Computed values

formula, space group, method, remark, magnetic moment [μB per atom]
monoclinic LiGdO₂, P2₁/c, PBE, -, 0.00
tetragonal TlNp₂O₆, P4bm, r²SCAN, the magnetic order is undecided, 0.00
orthorhombic PbZn₂O₄, Cmmm, r²SCAN, -, 0.00
SrAcCuH6, C2, r²SCANh, -, 0.00
tetragonal Zr₅Al₃, I4/mmm, r²SCAN, -, 0.00
monoclinic antimony monoiodide, C2/m, rev-vdW-DF2, -, 0.00
cubic ZrIrBi, F-43m, r²SCAN+rVV10, -, 0.00
hexagonal CsNaLu₃F₁₁, P-6m2, PBE, -, 0.00